Computed values

Compound; Symmetry; Theory; Mean Bader charge (Au) [e]; Mean Bader charge (Zn) [e]; Mean Bader charge (Bi) [e]
Au₂BiZn₂; I4/mmm; DFT (r2SCAN); -0.76; 0.49; 0.53